First-principles data

Calculations on Zn on Ga's site next to Zr on Ga's site in β-Ga2O3 (C2/m) (in its lowest form at each charge) with r2SCAN (remark: the supercell may bias an open shell's anisotropy; not checked against measurements) yield a slope of the formation energy with tensile biaxial strain in the (001) plane (charge +1, Fermi level at the valence band top) of -224 meV/% and a slope of the formation energy with tensile strain under uniaxial stress along [100] (charge +1, Fermi level at the valence band top) of -60 meV/%. Calculations on the Mg-Ta pair ($\mathrm{Mg_{Hf}}$–$\mathrm{Ta_{Hf}}$) in ordered Hf$_{0.5}$Zr$_{0.5}$O$_{2}$ (Pc, no. 7) (an ordered alloy, in its lowest form at each charge) with DD-r2SCAN (remark: the supercell may bias an open shell's anisotropy; not checked against measurements) yield a slope of the formation energy with tensile biaxial strain in the (001) plane (charge 0) of 81 meV/% and a slope of the formation energy with tensile strain under uniaxial stress along [100] (charge 0) of 15 meV/%. Calculations on the In-Cu pair ($\mathrm{In_{Hf}}$–$\mathrm{Cu_{i}}$) in monoclinic HfO$_{2}$ (in its lowest form at each charge) with HSE06 (remark: the supercell may bias an open shell's anisotropy; not checked against measurements) yield a slope of the formation energy with tensile biaxial strain in the (001) plane (charge +1, Fermi level at the valence band top) of -154 meV/% and a slope of the formation energy with tensile strain under uniaxial stress along [100] (charge +1, Fermi level at the valence band top) of -70 meV/%. With HSE06, we obtain for the La-N pair ($\mathrm{La_{Zr}}$–$\mathrm{N_{O}}$) in m-ZrO$_{2}$ (in its lowest form at each charge) (remark: the supercell may bias an open shell's anisotropy; not checked against measurements) a slope of the formation energy with tensile biaxial strain in the (001) plane (charge +1, Fermi level at the valence band top) of -287 meV/% and a slope of the formation energy with tensile strain under uniaxial stress along [100] (charge +1, Fermi level at the valence band top) of -125 meV/%. Calculations on the La-N pair ($\mathrm{La_{Hf}}$–$\mathrm{N_{O}}$) in HfSiO$_{4}$ (I4$_{1}$/amd, no. 141) (in its lowest form at each charge) with HSE06 (remark: the supercell may bias an open shell's anisotropy; not checked against measurements) yield a slope of the formation energy with tensile biaxial strain in the (001) plane (charge 0) of -407 meV/%, a slope of the formation energy with tensile strain under uniaxial stress along [100] (charge 0, minimum over orientations) of -224 meV/% and a slope of the formation energy with tensile strain under uniaxial stress along [100] (charge 0, maximum over orientations) of -164 meV/%. Calculations on the Ge-N pair ($\mathrm{Ge_{In}}$–$\mathrm{N_{O}}$) in bixbyite In$_{2}$O$_{3}$ (Ia$\bar{3}$, no. 206) (in its lowest form at each charge) with DD-r2SCAN (remark: the supercell may bias an open shell's anisotropy; not checked against measurements) yield a slope of the formation energy with tensile biaxial strain in the (001) plane (charge +3, Fermi level at the valence band top, minimum over orientations) of -112 meV/%, a slope of the formation energy with tensile biaxial strain in the (001) plane (charge +3, Fermi level at the valence band top, maximum over orientations) of 73 meV/%, a slope of the formation energy with tensile strain under uniaxial stress along [110] (charge +3, Fermi level at the valence band top, minimum over orientations) of -85 meV/% and a slope of the formation energy with tensile strain under uniaxial stress along [110] (charge +3, Fermi level at the valence band top, maximum over orientations) of 56 meV/%. With HSE06, we obtain for Re substituting for Al in alpha-Al$_{2}$O$_{3}$ (in its lowest form at each charge) (remark: the supercell may bias an open shell's anisotropy; not checked against measurements) a slope of the formation energy with tensile biaxial strain in the (001) plane (charge -1, Fermi level at the valence band top) of -331 meV/%, a slope of the formation energy with tensile strain under uniaxial stress along [100] (charge -1, Fermi level at the valence band top, minimum over orientations) of -121 meV/% and a slope of the formation energy with tensile strain under uniaxial stress along [100] (charge -1, Fermi level at the valence band top, maximum over orientations) of -111 meV/%. With HSE06, we obtain for the La-Y pair ($\mathrm{La_{Zr}}$–$\mathrm{Y_{Zr}}$) in zircon-type ZrSiO$_{4}$ (in its lowest form at each charge) (remark: the supercell may bias an open shell's anisotropy; not checked against measurements) a slope of the formation energy with tensile biaxial strain in the (001) plane (charge -1, Fermi level at the valence band top) of -423 meV/%, a slope of the formation energy with tensile strain under uniaxial stress along [100] (charge -1, Fermi level at the valence band top, minimum over orientations) of -215 meV/% and a slope of the formation energy with tensile strain under uniaxial stress along [100] (charge -1, Fermi level at the valence band top, maximum over orientations) of -190 meV/%.